DFT results

Crystal & Space group & experiment & Method & Result \\
\hline
cubic CdRh$_{2}$Al & Fm$\bar{3}$m & - & r²SCAN & lowest optical-branch frequency at the BZ center (negative for an imaginary mode) 179.5 cm^-1 \\
chalcopyrite CuAlS2 & I-42d & band gap 3.49 eV (chalcopyrite, direct) & HSE06 & computed lowest direct band-gap energy E$_{dir}$ 3.122 eV \\